Calculations on the etch step *RuF4 + *F → RuF5(g) (the Ru is an adatom, and takes F from the terrace) on Ru(0001) with 4.0 F per nm² on its terrace (1.01 nm² cell) with r2SCAN+rVV10 (remark: not checked against measurements; the initial surface has a lower form) yield a ΔE_rxn (to adsorbed products) of 0.35 eV and a reaction energy, final state the adsorbed product in its most stable form found of 0.27 eV.
With ωB97M-V/C-PCM//B3LYP-D4, we obtain for the aqueous cleavage of the Si-Si bond of SiH3-SiH3 (a cluster model of silicon) by OH⁻ with N(CH3)4⁺ (3 additional explicit water molecules, 1 M preassociated etchant, associative pathway) (remark: this method missed its lab check; the change with temperature is unreliable) a log10 of the Eyring rate constant per bond (s⁻¹) at 80 °C and 1 M preassociated etchant of 6.0.
Calculations on MoOI₂ adsorbed on the Mo(321) surface with rev-vdW-DF2 (remark: this method missed its lab check; a bond is so stretched that an adsorbate may be little more than its pieces; some starts fell apart, so it may be short-lived) yield an adsorption energy E_ads (negative = bound) of -7.45 eV and an E_f (vs. Mo(s), HI(g), H₂O(g), H₂(g)) of -6.50 eV.
Calculations on the reaction Si-N + H2 → Si-H + H-N of one molecule with one Si-N bond in Si₂N₂O with an amorphous structure (for one typical Si–N bond of length 1.73 Å, Si bound to 1 O and 3 N, departing N bound to 3 Si, Si–N–Si angles of 86° and 119° to this bond) with r2SCAN+rVV10 (remark: this method missed its lab check on reaction energies; a learned potential made the glass; the attacked bond doesn't fully break) yield an energy of reaction from the separated gas molecule and glass, negative when energetically favored of 1.72 eV.
Calculations on a nitrogen dopant on an oxygen site next to a nitrogen dopant on an oxygen site in hexagonal lanthanum(III) oxide (ground-state configuration in each charge state) with DFT (r2SCAN) (remark: the supercell may bias an open shell's anisotropy; not checked against measurements) yield a min eig(Pij), elastic dipole tensor, q = +2, EF − E_VBM = 0 (positive for expansion) of 9.7 eV, a middle eigenvalue of the elastic dipole tensor, charge state +2, EF at the valence band maximum (positive for lattice expansion) of 11.9 eV and a P_max(q = +2, EF = E_VBM), largest eigenvalue of the elastic dipole tensor (positive = expansion) of 12.9 eV.
With HSE06 on r2SCAN geometries, we obtain for an In atom (bonded to 5 O; 2.75 Å from the defect) at interstitial H (charge +1; as a hydroxyl; nearest metals In at 2.7 Å, In at 2.7 Å, In at 2.8 Å, In at 2.8 Å and In at 2.9 Å) in amorphous oxide with a metal composition of In:Ga:Zn = 10:1:1 (remark: such values missed their lab check, which had only other elements; a learned potential made the glass) a QCC C_Q for In-115 of 171 MHz.
Calculations on the reaction C5H9O2* + H2O → tBuCOOH + OH* at a full inhibitor layer of pivalic acid (bound by tBuCOOH + NH2* → C5H9O2* + NH3; 3.4 per nm²) on a-Si₃N₄ with an areal density of 4.3 per nm² for NH₂ and 4.3 per nm² for NH (simulation cell cross-section 1.16 nm²) with r2SCAN+rVV10 (remark: one patch of a glass that a learned potential made; the slab has a lower form) yield a Bader partial charge on the reacting Si atom in the transition-state structure of 3.21 e and a Bader partial charge on the reacting H atom in the transition-state structure of 0.65 e.
With B2GP-PLYP-D3(BJ)//ωB97X-D3(BJ), we obtain for the gas-phase ion-pair formation e⁻ + Mo(allyl)3 → Mo(allyl)2⁺ + allyl⁻ + e⁻ (remark: not checked against measurements) a thermodynamic threshold energy at 0 K of 8.69 eV.
With PBEsol ΔSCF on r2SCAN+rVV10 geometries, we obtain for a Si atom (in C3H9Si; bonded to 3 C, and to O of the surface) of the adsorbed product of the step O-H* + SiMe3Cl → O-SiMe3* + HCl on (101) face of alpha-cristobalite SiO₂ carrying 4.9 hydroxyls per square nanometre as single silanols (areal coverage of 0.61 per square nanometer) (remark: its lab check passed, but had no case like this; the product may have lower forms) a Si 2p3/2 binding energy (referenced to the vacuum level of the adsorbate-free surface, calibrated to one measured line) of 106.36 eV and a silicon 2p3/2 core-electron binding energy shift (ΔCEBE) from the same level in the substrate of -2.04 eV.
Calculations on CHCHCHC adsorbed on the Rh(211) surface with RPBE//rev-vdW-DF2 (remark: the same calculation in rev-vdW-DF2 missed its lab check) yield a formation energy w.r.t. CH₄(g) + H₂(g) of 4.85 eV.
Calculations on an α-PbO₂-type TiO₂ supercell (8 formula units) containing 1 Sn on the Ti sublattice (C2 crystal, free of mechanical stress) with r2SCAN+rVV10 (remark: not checked against measurements; the α-PbO2-type cell's phonons weren't tested) yield a mean Ti–X distance (X = bonded atom) of 1.941 Å, an effective number of nearest neighbors around Ti of 5.5, a mean Sn–X distance (X = bonded atom) of 2.045 Å and an effective number of nearest neighbors around Sn of 5.9.
With transition-state theory on ωB97M-V//r2SCAN+rVV10, we obtain for the reaction O-H* + Ru(EtCp)2 → O-Ru(EtCp)* + EtCpH (Ru(EtCp)2 = bis(ethylcyclopentadienyl)ruthenium) at a full inhibitor layer of acetylacetone (enol) (bound by Hacac + OH* → C5H7O2* + H2O; 3.3 per nm²) on amorphous HfO₂ with 6.7×10¹⁴ OH/cm² (in-plane cell area 1.19 nm², pressure of the gas 10 Pa) (remark: not checked against measurements; a higher saddle may lie on the way; a surface atom is drawn up, over an unknown barrier; an unconfirmed saddle; one patch of a glass that a learned potential made; with estimated vibrations) a log kb (base 10, backward reaction, s⁻¹) at 250 °C of 9.1 and a decadic logarithm of the reaction probability per incident molecule at 250 °C of -45.9.
With r2SCAN+rVV10, we obtain for the reaction Hf-N + NH3 → Hf-NH2 + H-N of one molecule with one Hf-N bond in Hf₂Si₂O₅N₂ with an amorphous structure (at one 2 Å bond picked as typical, with the attacked Hf bonded to 5 O and 1 N, and the leaving N to 2 Si and 1 Hf at angles of 100° and 139° to the bond, at the transition state) (remark: a learned potential made the glass; other bonds change too; the attacked bond doesn't fully break; a higher saddle may lie on the way) a wavenumber of the imaginary mode with the remaining glass immobilised of 507 cm-1, an internuclear distance r between the attacked hafnium and the leaving nitrogen of 2.14 Å, a distance from the molecule-derived N to the attacked Hf site of 2.35 Å, an interatomic distance between the reacting molecule's N and the migrating H of 1.30 Å and a distance between the leaving N and the transferred H of 1.23 Å.
Calculations on the aqueous cleavage of the Al-N bond of [Al(OH)3-NH2]⁻ (a cluster model of AlN in an alkali) by acid hydrolysis with H3O⁺ (1 M etchant, +3 explicit H2O, hydrolytic cleavage) with DLPNO-CCSD(T)/CBS//B3LYP-D4 plus ωB97M-V/SMD solvation (remark: this method missed its lab check; the metal has fewer neighbors than in many solids, so may react far more easily than its film; the metal may hold too few waters; ωB97M-V's barriers on metals are below measured ones) yield a Gibbs free energy of activation ΔG‡ at 25 °C for the greatest climb from the reactants or any previously reached minimum of 30.5 kJ/mol and a log10 of the Eyring rate constant per bond (s⁻¹) at 25 °C and 1 M etchant of 7.5.
With RPBE//r2SCAN+rVV10, we obtain for the reaction Al* + 3 F* + Sn(acac)2(g) → Al vacancy + AlF2(acac)(g) + SnF(acac)(g) at a top Al atom (originally bonded to 2 O and 2 F) on non-crystalline Al₂O₃ with 7.2 F atoms per square nanometre (1.11 nm^2 surface supercell) (remark: r2SCAN+rVV10 missed its lab check on which materials etch; one patch of a glass that a learned potential made; the surface is metastable, as it has a lower form) an energy of the overall reaction per atom removed of 0.30 eV.
With DD-PBE0, we obtain for interstitial O in amorphous InGaZnO4 of low density (5.24 g/cm³) (at a site where it rests at charge 0 as a peroxide ion, with O bonded to Zn at 2.11 Å, In at 2.21 Å, and O bonded to Ga at 1.90 Å, In at 2.25 Å) (remark: a learned potential made the glass; not checked against measurements, and a related check on crystals missed; a single hole may be bound too weakly; one site in one model) an Ec − ε(0/-) of 1.28 eV, an Ec − ε(-/2-) of 1.67 eV, an ε(0/-) − Ev of 2.32 eV and an ε(-/2-) − Ev of 1.94 eV.
With DFT (r2SCAN), we obtain for the tetragonal polymorph of HfO₂ (P42/nmc) with tin replacing 3.12% of the host cations (σ = 0, single SQS configuration, Hf₃₁SnO₆₄) (remark: the same calculation in r2SCAN+rVV10 missed its lab check; functionals disagree widely; the atoms moved further after the cell was relaxed, which leaves some stress) a mean static k value at fixed strain of 140.9, a smallest principal component of the clamped static dielectric tensor of 16.8, an intermediate principal static dielectric constant (strain-clamped) of 173.7 and a highest principal component of the static clamped-strain permittivity of 232.2.
With r2SCAN ΔSCF, we obtain for an In atom (neighbours O at 2.07, 2.14, 2.16, 2.17 and 2.22 Å; nearest metal Zn at 2.86 Å; 2.66 Å from the defect) at interstitial H (charge +1; as a hydroxyl; nearest metals Zn at 2.4 Å, Zn at 2.6 Å, Zn at 2.6 Å, In at 2.7 Å and In at 2.8 Å) in amorphous indium-zinc oxide (1:2 In:Zn) (remark: not checked against measurements; a learned potential made the glass; without the cell's charged background, about 0.2 eV higher per unit of positive charge) an In 3d chemical shift in binding energy, referenced to the average of all In sites in the defect-free film of 0.46 eV.
Calculations on a potassium dopant on a silicon site in zinc-blende GeSi (each chemical potential set to the energy per atom of the pure element) with rev-vdW-DF2 with HSE06 band edges (remark: not converged with the cell's size; not checked against measurements) yield a defect formation energy with EF halfway between the VBM and CBM of 3.32 eV and a favoured charge state with the Fermi energy at the middle of the band gap of 0.00 e.
Calculations on gaseous TaBr4 (name: tantalum tetrabromide) with r2SCAN-D4//ωB97X-D3(BJ) (remark: not checked against measurements) yield an ionization energy without geometry relaxation of 7.03 eV, an IP_ad of 6.76 eV, a vertical electron affinity (VEA) of 1.75 eV, an electron affinity E(optimized neutral) − E(optimized anion) of 1.98 eV and a VDE (anion) of 2.31 eV.
Calculations on hexagonal B₃BrLa₂ (space group P6̄m2, #187) (after r2SCAN structural relaxation) with LAK + Boltzmann transport with a constant mean free path (remark: the same calculation in r2SCAN missed its lab check; the mean Hall coefficient's sign depends on the scattering that is assumed) yield an ordinary low-field Hall coefficient RH for B ∥ a at 295 K (negative for electrons) of -10.4 ×10⁻¹⁰ m³/C, an ordinary Hall coefficient R0 in the low-field limit (T = 295 K, H ∥ c, negative for electrons) of 1.07 ×10⁻¹⁰ m³/C and an orientation-averaged normal Hall coefficient at 295 K (low field, negative for n-type conduction) of -6.57 ×10⁻¹⁰ m³/C.
Calculations on HF on Ge(100)-(2×1) where every dimer carries one OH on one atom and one H on the other, the OH always on the same side of the row (not dissociated, surface concentration 0.78E14 cm-2) with r2SCAN+rVV10 yield a min. d(H···O), H-bond with the adsorbed molecule's F-H as the donor of 1.50 Å and a largest change in F-H bond length on adsorption of 0.059 Å.
Calculations on the aqueous cleavage of the Si-N bond of Si(OH)3-N(SiH3)2 (a cluster model of silicon nitride) by OH⁻ (3 further explicit waters, etchant at 1 mol/L, associative path) with DLPNO-CCSD(T)/CBS//B3LYP-D4 plus ωB97M-V/SMD solvation (remark: this method missed its lab check) yield a Gibbs energy change ΔG for forming the prereaction complex from the separated reactants at 25 °C of -16.8 kJ/mol, a relative Gibbs energy of TS1 (Si-O bond forming and H transfer, 25 °C, separated reactants taken as zero) of 50.5 kJ/mol, a ΔG(separated reactants → intermediate adduct) at 25 °C of 16.2 kJ/mol, a Gibbs free energy of TS2 (Si–N bond cleavage with H transfer) relative to the separated reactants at 25 °C of 53.0 kJ/mol and a ΔG of the product complex vs. separated reactants (25 °C) of -35.0 kJ/mol.
Calculations on the gas-phase protolysis Si(CH3)3(N(CH3)2) + CH3OH → Si(CH3)2(N(CH3)2)(OCH3) + CH4 with r2SCAN-D4//ωB97X-D3(BJ) (remark: the same calculation in ωB97M-V missed its lab check on activation energies) yield a ΔH‡(298 K) relative to separated reactants on the singlet surface of 160.5 kJ/mol.